Calculated properties

1. Al1 Ga3 Sb4 (P3m1, trigonal): DFT-PBE (remark: doubtful: the cell and its end members may not have kept one structure) enthalpy of mixing ΔH_mix from the P63mc end members AlSb and GaSb 1.555 meV per atom
2. Al3 Ga1 Sb4 (P3m1, trigonal): PBE0 (remark: doubtful: it includes the strain energy of another functional's geometry) enthalpy of mixing ΔH_mix from the P63mc end members AlSb and GaSb 0.843 meV per atom